First-principles data

1. gaseous Ca(guan)2, guan: N,N'-diisopropyl-2-dimethylamidoguanidinato: PBE0-D3(BJ) shortest Ca-N distance, centre to ligand 2.325 Å, longest Ca-N bond length, centre to ligand 2.334 Å, IAO charge on the central Ca 1.75 e, QTAIM charge on the central Ca 1.59 e
2. gaseous TiH2, name: titanium dihydride: B2GP-PLYP-D3(BJ)//ωB97X-D3(BJ) (remark: not checked against measurements) VIE 7.75 eV, adiabatic ionization energy (rearranged cation) 6.82 eV, EA_v 0.38 eV
3. Ni2Al3 (P-3m1), 0.2 at.% excess Al: RPBE + dilute-defect thermodynamics (remark: the same calculation in r2SCAN missed its lab check on diffusion in compounds) effective activation energy for Al-vacancy-mediated diffusion in the basal plane at 300 °C (formation + migration) 3.42 eV, effective activation energy for Ni-vacancy-mediated diffusion in the basal plane at 300 °C (formation + migration) 2.61 eV, effective activation energy of diffusion perpendicular to the c axis at 300 °C, Ni interstitial mechanism, formation and migration included 3.13 eV
4. scission of Al(CH3)F* into Al(CH3)* and F* on γ-TiAl(110) terminated by Al: r2SCAN+rVV10//rev-vdW-DF2 (remark: the same calculation in rev-vdW-DF2 missed its lab check; the slab's lower magnetic state isn't used) Ea from the adsorbed reactant 0.52 eV
5. C on O's site in a stack of amorphous Al2O3 between Mo(110) electrodes, outermost electrode layer at interface 1, site coordinated by 1 Al + 3 Mo, 8.9×10¹³ cm⁻²: LAK (remark: one site in one model; the defect moves or rebonds away from this site) QTAIM atomic charge of C -1.56 e
6. hexagonal boron nitride, Be dopant on a B site (BeB): DD-RSH-CAM (remark: a lower state may be missing; a further charge may be stable; this method missed its lab check) upper limit of the stable charge-state range 1 e, q_min (lowest stable charge state) -1 e
7. AuAl (P2_1/m), Au excess of 0.2 at.%, monoclinic cell setting with β = 92°: RPBE + dilute-defect thermodynamics (remark: the same calculation in r2SCAN missed its lab check on diffusion in compounds) effective activation energy at 300 °C of diffusion by the Al vacancy, formation plus migration (across (001)) 0.93 eV, effective activation energy at 300 °C of diffusion by the Au interstitial, formation plus migration (across (001)) 1.96 eV
8. the gas-phase dissociative electron attachment e⁻ + Al(iPr)3 → Al(iPr)2 + iPr⁻: r2SCAN-D4//ωB97X-D3(BJ) (remark: not checked against measurements) thermochemical onset at 0 K 3.10 eV